With r2SCAN, we obtain for MoTa2Ti2 in C2/m an absorption of a small sphere in water (400 to 700 nm) of 13 μm²/μm³ and an absorption of a small sphere in water (700 to 1350 nm) of 4.5 μm²/μm³.

With r2SCAN, we obtain for As4Cu6S9 in P1 an electron effective mass of 0.96 m_e.

With r2SCAN, we obtain for La5NiGa2 in Pbam an interband ε2 (3 eV) of 9.8 and an interband ε2 (5 eV) of 5.8.

Calculations on Ba6N6OW2 in R-3 with r2SCAN yield a bulk over shear modulus of 2.21, a longitudinal sound speed of 3.74 km/s, a transverse sound speed of 1.99 km/s, a mean sound speed of 2.22 km/s, a Debye temperature of 235 K and a minimum lattice thermal conductivity of 0.54 W/(m K).